Calculated properties

Within transition-state theory on optB88-vdW//r2SCAN+rVV10, the reaction MoCl5 → MoCl4* + Cl* at a full inhibitor layer of acetic acid (bound by AcOH → C2H3O2* + ½ H2; 7.6 per nm²), less one molecule per cell, on bare ruthenium(0001) (1.57 nm² cell, gas at 10 Pa) (remark: not checked against measurements; from a constrained structure, not a true saddle; the adsorbed precursor is ionized, so this holds only at about one per cell; the inhibitors move aside, over an unknown barrier; the top may be a constrained point on the way into the layer; with estimated vibrations) is found to have a lg(k/s⁻¹) for the reaction starting from the adsorbed state, 400 °C of 6.1.
Within transition-state theory on ωB97M-V//r2SCAN+rVV10, the reaction O-H* + HfCp2Cl2 → O-Hf(C5H5)Cl2* + CpH (HfCp2Cl2 = dichlorobis(cyclopentadienyl)hafnium) at a full inhibitor layer of acetylacetone (enol) (bound by Hacac + OH* → C5H7O2* + H2O; 3.3 per nm²), less one molecule per cell, on amorphous HfO2 with 6.7 OH per nm² (1.19 nm² cell, gas at 10 Pa) (remark: not checked against measurements; from a constrained structure, not a true saddle; one patch of a glass that a learned potential made; with estimated vibrations) is found to have a lg(k/s⁻¹) for the reaction starting from the adsorbed state, 250 °C of -14.9.
Within transition-state theory on rev-vdW-DF2//r2SCAN+rVV10, the reaction MoCl5 → MoCl4* + Cl* at a full inhibitor layer of phenol (bound by phenol + OH* → C6H5O* + H2O; 3.6 per nm²), less one molecule per cell, on amorphous Al2O3 with 7.2×10¹⁴ OH/cm² (1.11 nm² cell, gas at 10 Pa) (remark: not checked against measurements; from a constrained structure, not a true saddle; one patch of a glass that a learned potential made; the slab has a lower form; with estimated vibrations) is found to have a lg(k/s⁻¹) for the reaction starting from the adsorbed state, 400 °C of 1.1.
The reaction [C8H17S]* + Ru(tmm)(CO)3 → [C8H17S]Ru(tmm)(CO)2* + CO (Ru(tmm)(CO)3 = tricarbonyl(trimethylenemethane)ruthenium) at a full inhibitor layer of 1-octanethiol (bound by OctSH → C8H17S* + ½ H2; 6.1 per nm²) on bare copper(111) (1.48 nm² cell, gas at 10 Pa) was studied in transition-state theory on rev-vdW-DF2//r2SCAN+rVV10 (remark: not checked against measurements; from a constrained structure, not a true saddle; with estimated vibrations), where its lg(k/s⁻¹) for the reaction starting from the adsorbed state, 250 °C equals -77.8.
Within transition-state theory on HSE06-D3(BJ)//r2SCAN+rVV10, the reaction O-H* + Ru(tmm)(CO)3 → O-Ru(CO)3(tmm·H)* (Ru(tmm)(CO)3 = tricarbonyl(trimethylenemethane)ruthenium) at a full inhibitor layer of bis(dimethylamino)dimethylsilane (bound by SiMe2(NMe2)2 + H* → SiC4H12N* + C2H7N; 0.7 per nm²) on methyl-functionalized amorphous SiO2 (model of SiOCH) with 2.8 Si-CH3/nm² and 1.4 OH/nm² (1.45 nm² cell, gas at 10 Pa) (remark: not checked against measurements; one patch of a glass that a learned potential made; the slab may have a lower form; with estimated vibrations) is found to have a lg(k/s⁻¹) for the reaction starting from the adsorbed state, 250 °C of -6.0.
Within transition-state theory on HSE06-D3(BJ)//r2SCAN+rVV10, the reaction Ru(EtCp)* + H2 → RuH* + EtCpH on amorphous Si3N4 with 4.3 NH2 and 4.3 NH per nm², carrying the product of N-H* + Ru(EtCp)2 → N-Ru(EtCp)* + EtCpH (1.16 nm² cell, gas at 10 Pa) (remark: not checked against measurements; its edge-sharing tetrahedra may be unusually reactive; one patch of a glass that a learned potential made; the precursor's own reaction is doubtful; the slab has a lower form; with estimated vibrations) is found to have a lg(k/s⁻¹) for the reaction starting from the adsorbed state, 250 °C of 1.5.
Within transition-state theory on rev-vdW-DF2//r2SCAN+rVV10, the reaction MoO2Cl2 → MoO2Cl* + Cl* at a full inhibitor layer of butyltrihydroxysilane (bound by Si(nBu)(OH)3 → SiC4H11O3* + ½ H2; 5.6 per nm²) on bare TiN(100) (1.78 nm² cell, gas at 10 Pa) (remark: not checked against measurements; from a constrained structure, not a true saddle; its electronic state is in doubt; with estimated vibrations) is found to have a lg(k/s⁻¹) for the reaction starting from the adsorbed state, 400 °C of -32.6.